Simulation summary

OH-terminated α-cristobalite SiO2(101) with 4.9 single Si-OH groups per nm², band of the scissor of NH2 bonded to Mo (one mode per cell) at the reacting site after the step O-MoCl4* + NH3 → O-MoCl3(NH2)* + HCl (earlier: MoCl5 binds at O-H and loses Cl as HCl), 1.6 nm² per periodic cell / r2SCAN+rVV10 (remark: such values missed their lab check in r2SCAN+rVV10; the product may have lower forms) / vibrational frequency in the harmonic approximation 1538 cm-1 / harmonic wavenumber after deuteration (H → D) 1152 cm-1
amorphous InGaZnO4, H atom (neighbours Ga at 1.76 Å (which has 4 O), In at 1.97 Å (5 O); nearest O at 2.47 and 2.51 Å) at interstitial H (charge -1; as H on metal; nearest metals Ga at 1.8 Å, In at 2.0 Å, Ga at 2.9 Å, In at 2.9 Å and In at 3.0 Å) / LAK on r2SCAN geometries (remark: such values missed their lab check, which had only other elements; a learned potential made the glass; usually not the lowest form at this charge) / nuclear quadrupole coupling constant C_Q of ²H 0.052 MHz / quadrupole asymmetry parameter η 0.19
Mo (Im-3m), free-standing 0.73 nm thick (111) film, 8 atomic layers, with 5.8 H atoms/nm² adsorbed in an ordered layer on the top face / RPBE on rescaled r2SCAN geometries (remark: this method missed its lab check on elements' work functions) / (Φ_top + Φ_bottom)/2 3.90 eV
baddeleyite-type HfO2, silicon-vacancy pair (Si_Hf–V_O), charge +2, on the O site with 3 Hf at 2.04 to 2.14 Å and the O site with 4 Hf at 2.14 to 2.25 Å, atom: Hf with 6 O at 2.02 to 2.21 Å, 2.2 Å from the defect / PBEsol ΔSCF on r2SCAN geometries (remark: such values missed their lab check, which had only other elements; the frozen core may make Hf's shifts 10 to 20% too large) / Hf 4f core-electron binding energy shift (ΔCEBE) relative to the pristine lattice 0.72 eV
Si(110) covered with adsorbed hydrogen, reaction CH3(g) + H* → CH4(g) (abstraction by a radical) at a surface Si atom, A_cell = 1.25 nm² / HSE06-D3(BJ)//r2SCAN+rVV10 with a CCSD(T) cluster correction (remark: not checked against measurements) / adsorption energy E_ads of the reactant (negative = exothermic) -0.10 eV / reaction energy after byproduct desorption, relative to the separated reactants -1.21 eV / energy change on going from infinitely separated reactants to surface-bound products, before any desorb -1.32 eV / ΔE_des (gaseous product) 0.11 eV
clean Ru(0001) surface, reaction HfCp(OMe)3 → C8H13HfO3* + H* (by C-H scission; HfCp(OMe)3 = (cyclopentadienyl)trimethoxohafnium), in-plane cell area 1.01 nm² / r2SCAN+rVV10 (remark: this method missed its lab check on barriers; crowded by its periodic images) / surface reaction barrier starting from the adsorbed state 0.53 eV / transition-state energy relative to the separated reactants -2.48 eV
β-Si3N4(0001) with 6.0 NH2 and 6.0 NH per nm², C atom (bonded to 3 H and C; one of 8 alike) of intact adsorbed Hf(OiPr)4, coverage 0.67 per nm² / HSE06 ΔSCF on r2SCAN+rVV10 geometries (remark: not checked against measurements) / core-level C 1s binding-energy shift (relative to C bonded to 3 H and C in gaseous Hf(OiPr)4) -0.99 eV
Al2Pd2La (P4/nmm, no. 129), r2SCAN lattice parameters and atomic positions / PBEsol / product of bulk resistivity and electron mean free path for current along a, with constant mean free path 9.78 ×10⁻¹⁶ Ω m² / c-axis ρ₀λ figure of merit in the constant-mean-free-path approximation 32.6 ×10⁻¹⁶ Ω m² / ratio λ/⟨σ⟩ of mean free path to direction-averaged conductivity (constant λ) 12.8 ×10⁻¹⁶ Ω m²
surface-bound Sc(CH3NC(CH3)NCH2) on the aluminum/scandium-terminated (111) facet of Al3Sc / optB88-vdW//rev-vdW-DF2 (remark: the same calculation in rev-vdW-DF2 missed its lab check) / formation energy relative to Sc(s), CH4(g), NH3(g) and H2(g) 2.50 eV